Computed values

DFT (r2SCAN) gives B3 Ca2 Li1 Mg2 N6 (space group #69) a mean distance from Mg to its 6 nearest neighbours of 2.326 Å.
DFT (PBE) predicts that ordered Mg0.75Zn0.25GeO3 (space group #5) has a mean distance from Mg to its 6 nearest neighbours of 2.123 Å and a mean distance from Zn to its 6 nearest neighbours of 2.137 Å.